Calculated properties

4H-SiC (P63mc), F on C's site next to a vacancy of C, on the quasi-cubic site of C and the quasi-cubic site of C, net spin 1 μB at charge +2 and 0 μB at charge +1, in a metastable form at charge +1 by DD-r2SCAN + one-dimensional multiphonon theory with HSE06 coupling (remark: from an extrapolated curve; other routes probably dominate; such values missed their lab check badly, and real capture can be far faster) → electron-capture cross section of the +2 charge state at 300 K, direct multiphonon process 3.8e-21 cm²
wurtzite GaN (P63mc), Al on Ga's site next to Fe on Ga's site, net spin 5 μB at charge 0 and 4 μB at charge -1 by DD-r2SCAN + one-dimensional multiphonon theory with HSE06 coupling (remark: such values missed their lab check badly, and real capture can be far faster) → electron-capture cross section of the 0 charge state at 300 K, direct multiphonon process 3.9e-17 cm²
zinc-blende CdTe (F-43m), interstitial Te, net spin 0 μB at charge +2 and 1 μB at charge +1 by HSE06 + one-dimensional multiphonon theory (remark: the same atoms are lower as another defect; one vibration describes it poorly; such values missed their lab check badly, and real capture can be far faster) → direct MPE hole capture cross section at 300 K (initial charge +1) 1.7e-23 cm², direct MPE hole capture cross section at 450 K (initial charge +1) 5.3e-21 cm², hole capture coefficient C$_p$ at 300 K by direct multiphonon capture, initial charge state +1 2.2e-16 cm³/s, thermal activation energy of σ$_p$ near 300 K, hole capture by the defect in charge state +1 0.45 eV
c-boron monoarsenide, point defect $\mathrm{Ni_{B}}$, M$_{tot}$ = 3 μ_B at q = 0, M$_{tot}$ = 2 μ_B at q = -1 by r2SCAN + one-dimensional multiphonon theory with HSE06 coupling (remark: the carrier changes its orbital on the way; from an extrapolated curve; other routes probably dominate; such values missed their lab check badly, and real capture can be far faster) → direct MPE hole capture cross section at 300 K (initial charge -1) 6.9e-17 cm²
alpha-aluminium oxide, point defect $\mathrm{In_{Al}}$, M$_{tot}$ = 1 μ_B at q = +1, M$_{tot}$ = 0 μ_B at q = 0 by HSE06 + one-dimensional multiphonon theory (remark: from an extrapolated curve; other routes probably dominate; such values missed their lab check badly, and real capture can be far faster) → direct MPE hole capture cross section at 300 K (initial charge 0) 3.8e-19 cm², direct MPE hole capture cross section at 150 K (initial charge 0) 2.7e-19 cm², direct MPE hole capture cross section at 450 K (initial charge 0) 6.5e-19 cm², hole capture coefficient C$_p$ at 300 K by direct multiphonon capture, initial charge state 0 3e-12 cm³/s, thermal activation energy of σ$_p$ near 300 K, hole capture by the defect in charge state 0 0.03 eV
hexagonal lanthanum(III) oxide (P-3m1), point defect $\mathrm{C_{O}}$, spin-polarized, total moment 1 μB at charge state +1 and 2 μB at charge state 0, not the lowest-energy structure but a metastable one at charge state +1 by r2SCAN + one-dimensional multiphonon theory with HSE06 coupling (remark: one charge is never the lowest (negative U); a lower electronic state was found; the host also self-traps holes; depends on where the coupling is taken; such values missed their lab check badly, and real capture can be far faster) → direct MPE hole capture cross section at 300 K (initial charge 0) 2.5e-16 cm²
β-Si3N4 (P63/m), Al on Si's site next to O on N's site, on the N site with 3 Si neighbours at a mean 1.73 Å, net spin 1 μB at charge -1 and 0 μB at charge -2 by DD-r2SCAN + one-dimensional multiphonon theory with HSE06 coupling (remark: one charge is never the lowest (negative U); the pair isn't bound at some charges; such values missed their lab check badly, and real capture can be far faster) → electron-capture cross section of the -1 charge state at 300 K, direct multiphonon process 2e-19 cm²
ZnO (zinc monoxide), point defect $\mathrm{As_{Zn}}$, M$_{tot}$ = 0 μ_B at q = +3, M$_{tot}$ = 1 μ_B at q = +2 by r2SCAN + one-dimensional multiphonon theory with HSE06 coupling (remark: one charge is never the lowest (negative U); from an extrapolated curve; near or past the s-wave limit, so it only shows fast capture; such values missed their lab check badly, and real capture can be far faster) → electron-capture cross section of the +3 charge state at 300 K, direct multiphonon process 5.5e-13 cm²
m-hafnium dioxide, ($\mathrm{N_{O}}$–$\mathrm{N_{O}}$) defect complex, O sites: CN = 3 to Hf, d$_{avg}$ = 2.08 Å, and CN = 3 to Hf, d$_{avg}$ = 2.08 Å, M = 1 μB (q = +3), 2 μB (q = +2), metastable at q = +3 by r2SCAN + one-dimensional multiphonon theory with HSE06 coupling (remark: it has rearranged away from the named sites; the spin is unsure; the host also self-traps holes; from an extrapolated curve; the repulsion is overstated; such values missed their lab check badly, and real capture can be far faster) → direct MPE hole capture cross section at 300 K (initial charge +2) 1e-19 cm²
rutile germanium oxide (P4$_2$/mnm), point defect $\mathrm{Fe_{Ge}}$, M$_{tot}$ = 3 μ_B at q = +1, M$_{tot}$ = 2 μ_B at q = 0 by HSE06 + one-dimensional multiphonon theory (remark: other routes probably dominate; such values missed their lab check badly, and real capture can be far faster) → direct MPE hole capture cross section at 300 K (initial charge 0) 8.9e-23 cm², direct MPE hole capture cross section at 150 K (initial charge 0) 1e-22 cm², direct MPE hole capture cross section at 450 K (initial charge 0) 9.7e-23 cm², hole capture coefficient C$_p$ at 300 K by direct multiphonon capture, initial charge state 0 9.2e-16 cm³/s, thermal activation energy of σ$_p$ near 300 K, hole capture by the defect in charge state 0 0.00 eV
monoclinic zirconium oxide, point defect $\mathrm{Pt_{Zr}}$, M$_{tot}$ = 0 μ_B at q = 0, M$_{tot}$ = 1 μ_B at q = -1 by HISS + one-dimensional multiphonon theory with HSE06 coupling (remark: one charge is never the lowest (negative U); the host also self-traps holes; other routes probably dominate; depends on where the coupling is taken; such values missed their lab check badly, and real capture can be far faster) → direct MPE hole capture cross section at 300 K (initial charge -1) 1.6e-22 cm²
AlN (aluminium nitride), point defect $\mathrm{Ir_{Al}}$, M$_{tot}$ = 2 μ_B at q = 0, M$_{tot}$ = 3 μ_B at q = -1 by r2SCAN + one-dimensional multiphonon theory with HSE06 coupling (remark: from an extrapolated curve; other routes probably dominate; such values missed their lab check badly, and real capture can be far faster) → direct MPE hole capture cross section at 300 K (initial charge -1) 7.3e-21 cm²
α-quartz SiO2 (P3221), Al on Si's site next to a vacancy of O, net spin 0 μB at charge +1 and 1 μB at charge 0, in a metastable form at charge 0 by HSE06 + one-dimensional multiphonon theory (remark: one charge is never the lowest (negative U); one vibration describes it poorly; from an extrapolated curve; near or past the s-wave limit, so it only shows fast capture; such values missed their lab check badly, and real capture can be far faster) → electron-capture cross section of the +1 charge state at 300 K, direct multiphonon process 7.9e-12 cm², electron-capture cross section of the +1 charge state at 150 K, direct multiphonon process 1.6e-11 cm², electron-capture cross section of the +1 charge state at 450 K, direct multiphonon process 5.1e-12 cm², electron capture coefficient C$_n$ at 300 K by direct multiphonon capture, initial charge state +1 0.00013 cm³/s, E$_a$ of the electron capture cross section around 300 K, defect initially in charge state +1 -0.03 eV
GaAs (gallium monoarsenide), ($\mathrm{As_{Ga}}$–$\mathrm{V_{Ga}}$) defect complex, M$_{tot}$ = 1 μ_B at q = 0, M$_{tot}$ = 0 μ_B at q = -1 by HISS + one-dimensional multiphonon theory with HSE06 coupling (remark: the carrier changes its orbital on the way; from an extrapolated curve; other routes probably dominate; such values missed their lab check badly, and real capture can be far faster) → electron-capture cross section of the 0 charge state at 300 K, direct multiphonon process 1.1e-23 cm²
diamond cubic Si (Fd-3m), Ge on Si's site next to Zn on Si's site, net spin 1 μB at charge -1 and 0 μB at charge -2 by HISS + one-dimensional multiphonon theory with HSE06 coupling (remark: from an extrapolated curve; other routes probably dominate; such values missed their lab check badly, and real capture can be far faster) → direct MPE hole capture cross section at 300 K (initial charge -2) 1e-20 cm²